BaSrPtGe (R3m, No. 160), (11-20) surface plane, 11.0 Å film
functional: mBEEF
density of states N(E) averaged over approximately EF ± 0.2 eV: 0.808 states/eV per atom

BaIrAs2, (001) thin film, about 11 Å thick (on the ordered crystal's own axes), with Ru for the outermost Ir
functional: DFT (PBEsol)
density of states N(E) averaged over approximately EF ± 0.2 eV: 0.453 states/eV per atom